Calculated properties

LaTi2Ni2 (I4/mmm) by r²SCAN (remark: metallic, and in good metals electrons carry most of the heat) → B/G 2.93, longitudinal wave velocity 4.76 km/s, shear-wave speed c_s 2.30 km/s, average acoustic velocity 2.59 km/s, T_Debye 293 K, minimum lattice thermal conductivity κ_min 0.75 W/mK